First-principles data

r2SCAN + T-matrix and Boltzmann transport gives Zr-site In (In_Zr) in monoclinic ZrO2 (charge state -1, free-carrier scattering neglected, defect concentration 1×10²⁰ cm⁻³, lattice parameters a < b < c) (remark: this method missed its lab check on dopants that give free carriers; the defect's scattering is probably a little low; the host's anharmonic force constants fit less well than usual) a lattice thermal conductivity along the a axis at 300 K of 9.93 W/m·K, a κ_L along b at 300 K of 11.6 W/m·K and a lattice thermal conductivity κ_L along c* at 300 K of 8.86 W/m·K.
DFT (r2SCAN) predicts that Zr on Hf's site next to a vacancy of O in monoclinic HfO2 (P21/c) (on the O site with 3 Hf neighbours at a mean 2.08 Å, net spin 0 μB at charge +2 and 1 μB at charge +1) (remark: the host also self-traps holes; such barriers missed their lab check, and real ones can be far lower) has a classical hole capture barrier at charge +1 from the configuration coordinate diagram of 0.67 eV and a Marcus hole-capture barrier, q = +1 of 0.59 eV.